- magnesium selenide MgSe (R3m), mobile electrons: r²SCAN with spin–orbit coupling Seebeck coefficient at 900 K (doping 1e+18 per cm³) -443 μV/K, Seebeck coefficient at 900 K (doping 1e+19 per cm³) -250 μV/K, Seebeck coefficient at 900 K (doping 1e+20 per cm³) -94 μV/K
- wurtzite BP, mobile electrons: r²SCAN with spin–orbit coupling Seebeck coefficient at 900 K (doping 1e+18 per cm³) -640 μV/K, Seebeck coefficient at 900 K (doping 1e+19 per cm³) -445 μV/K, Seebeck coefficient at 900 K (doping 1e+20 per cm³) -264 μV/K, Seebeck coefficient at 900 K (doping 1e+21 per cm³) -123 μV/K